DFT results

slab model of the orthorhombic Pca21 Hf0.5Zr0.5O2 (100) surface (free-standing, 7 cation layers), polar axis c, Hf and Zr in alternate planes, bare | one-shot HSE06 on r2SCAN+rVV10 orbitals and geometries (remark: not checked against measurements) | surface energy γ (mean of both faces): 1.45 J/m² | E − E(bulk monoclinic P21/c): 396.8 meV per cation | parent-crystal ΔE vs. bulk monoclinic (P21/c): 66.1 meV per cation